Relaxed structures from a DFT study of the gas-phase ligand exchange Rh(acac)(cod) + BCl3 → Rh(cod)Cl + BCl2OC(CH3)(CHC(CH3)(O)); acac: acetylacetonate, cod: 1,5-cyclooctadiene

They can include metastable forms and fragments. Learned potentials proposed many of the starting structures.

The products' complex (1 B, 13 C, 3 Cl, 19 H, 2 O and 1 Rh atoms, singlet), relaxed in ωB97X-D3(BJ):
39
pbc="F F F"
Rh 1.064 -0.081 0.122
C -3.032 0.167 -0.177
H -2.365 -0.404 0.49
H -3.332 -0.493 -1.003
H -3.91 0.501 0.388
C -2.239 1.315 -0.701
O -1.306 0.984 -1.543
C -2.408 2.623 -0.275
H -3.173 2.871 0.457
C -1.421 3.553 -0.609
C -1.313 4.89 0.037
H -2.244 5.176 0.541
H -1.019 5.647 -0.702
H -0.507 4.809 0.786
O -0.492 3.281 -1.462
C 0.38 -1.395 1.603
H -0.381 -0.843 2.165
C 1.716 -1.03 1.859
H 1.873 -0.233 2.594
C 2.933 -1.886 1.574
H 3.815 -1.231 1.644
H 3.054 -2.653 2.362
C 2.889 -2.526 0.178
H 2.404 -3.513 0.211
H 3.915 -2.707 -0.177
C 2.163 -1.631 -0.818
H 2.796 -1.149 -1.572
C 0.796 -1.749 -1.12
H 0.466 -1.359 -2.09
C -0.161 -2.733 -0.478
H -1.181 -2.424 -0.757
H -0.021 -3.745 -0.902
C -0.04 -2.754 1.055
H -1.007 -3.04 1.499
H 0.677 -3.521 1.382
Cl 1.349 1.34 -1.9
B -0.404 1.98 -2.142
Cl -0.769 2.178 -3.915
Cl 0.437 1.788 1.394

An intermediate (1 B, 13 C, 3 Cl, 19 H, 2 O and 1 Rh atoms, singlet), relaxed in ωB97X-D3(BJ):
39
pbc="F F F"
Rh -0.415 0.805 0.165
C 1.723 0.623 -3.71
H 1.16 0.446 -4.641
H 2.662 0.052 -3.78
H 1.937 1.694 -3.608
C 0.903 0.139 -2.541
O 0.483 0.989 -1.74
C 0.661 -1.295 -2.471
H 1.291 -1.929 -3.097
C -0.395 -1.875 -1.843
C -0.72 -3.333 -1.933
H -1.717 -3.449 -2.386
H 0.021 -3.881 -2.529
H -0.774 -3.753 -0.918
O -1.217 -1.144 -1.084
C 1.445 0.49 1.007
H 2.093 0.059 0.234
C 1.177 1.883 0.908
H 1.626 2.404 0.052
C 0.802 2.787 2.064
H 1.688 3.02 2.682
H 0.46 3.743 1.638
C -0.326 2.177 2.908
H 0.078 1.577 3.736
H -0.92 2.977 3.376
C -1.241 1.316 2.049
H -2.227 1.738 1.829
C -1.114 -0.076 1.92
H -2.01 -0.634 1.623
C -0.006 -0.914 2.528
H -0.04 -1.899 2.036
H -0.206 -1.097 3.6
C 1.385 -0.293 2.314
H 2.144 -1.091 2.297
H 1.661 0.362 3.155
Cl -2.74 0.997 -0.835
B -2.614 -0.831 -1.4
Cl -2.955 -0.929 -3.196
Cl -3.764 -1.854 -0.409
